DFT results

compound & space group & system & method & remark & result \\
\hline
Sc2BiSbSe6 & Cm & +1.5% shear strain between [001] and [010] & HSE06+D3 & - & average nearest-neighbour interatomic distance 2.701 angstrom; shortest Sc–neighbor distance in the first coordination shell 2.624 angstrom; longest center-to-vertex distance in the Sc coordination polyhedron 2.850 angstrom \\
Cu₂CdSnS₄ (CCdTS) & #25 & on the lattice of Cu2CdSnSe4 & DFT (PBEsol) & - & average nearest-neighbour interatomic distance 2.425 angstrom; mean distance between the sulfur site and the 4 closest atoms 2.509 angstrom \\
AuBe5-type UNi₅ & - & +3% biaxial strain in the (001) plane, other dimensions held & DFT (r2SCAN) & - & average nearest-neighbour interatomic distance 2.520 angstrom; shortest U–neighbor distance in the first coordination shell 2.796 angstrom; longest center-to-vertex distance in the U coordination polyhedron 2.958 angstrom \\
Ir2Cu5 & R-3m & on the lattice of Co2Cu5 & DFT (PBEsol) & - & average nearest-neighbour interatomic distance 2.449 angstrom; mean distance between the iridium site and the 12 closest atoms 2.560 angstrom \\
TaMoRh₈ & #65 & +2% biaxial strain in the (001) plane, other dimensions held & DFT (r2SCAN) & - & average nearest-neighbour interatomic distance 2.722 angstrom; shortest Rh–neighbor distance in the first coordination shell 2.676 angstrom; longest center-to-vertex distance in the Rh coordination polyhedron 2.811 angstrom \\
Ti₂Cu₃ & #129 & +1.12% shear strain between [100] and [001] & DFT (r2SCAN) & - & average nearest-neighbour interatomic distance 2.559 angstrom; shortest Cu–neighbor distance in the first coordination shell 2.520 angstrom; longest center-to-vertex distance in the Cu coordination polyhedron 3.118 angstrom \\
Lu4FeZn3 & P4/mmm & on the lattice of Sc4FeZn3 & DFT (PBEsol) & - & average nearest-neighbour interatomic distance 2.790 angstrom; Lu-site bond distance averaged over the first neighbor shell 2.942 angstrom \\
wurtzite aluminium nitride & - & +2.25% shear strain between [11-20] and [1-100] & hybrid DFT (HSE06) & - & average nearest-neighbour interatomic distance 1.882 angstrom; shortest N–neighbor distance in the first coordination shell 1.882 angstrom; longest center-to-vertex distance in the N coordination polyhedron 1.898 angstrom \\
In₄PbGe₃Te₄ & #6 & +2.25% biaxial strain in the (001) plane, other dimensions held & r2SCAN+D3(BJ) & - & average nearest-neighbour interatomic distance 2.712 angstrom; shortest Ge–neighbor distance in the first coordination shell 2.508 angstrom; longest center-to-vertex distance in the Ge coordination polyhedron 2.788 angstrom \\
ordered Hf₀.₅Zr₀.₅IrCoCd & #115 & on the lattice of HfZrIr2Co2In2 & DFT (PBEsol) & - & average nearest-neighbour interatomic distance 2.744 angstrom; mean distance between the cadmium site and the 8 closest atoms 2.748 angstrom \\
ScGe₂SbTe₅ & #156 & +2% biaxial strain in the (0001) plane, other dimensions held & r2SCAN+rVV10 & - & average nearest-neighbour interatomic distance 2.952 angstrom; shortest Sc–neighbor distance in the first coordination shell 2.896 angstrom; longest center-to-vertex distance in the Sc coordination polyhedron 3.065 angstrom \\
ScWNi & Imma & - & DFT (PBEsol) & doubtful & average nearest-neighbour interatomic distance 2.674 angstrom; unit-cell edge length c 7.334 angstrom \\